At the DFT-r2SCAN level, a Zn atom (bonded to 4 O at 1.98 to 2.09 Å) in low-density non-crystalline InGaZnO4 (mass density 5.24 g/cm³) (undefected host, quenched structure no. 2) (remark: such values missed their lab check; a learned potential made the glass) shows a ⁶⁷Zn C_Q of 18.4 MHz and a quadrupolar asymmetry parameter ηQ of 0.28. According to DFT-r2SCAN, a B interstitial defect in Ir [Fm-3m] (most favorable position, B 6-fold coordinated by Ir) (remark: rough, from a coarse k-mesh) has an Ω_rel of 9.2 Å^3.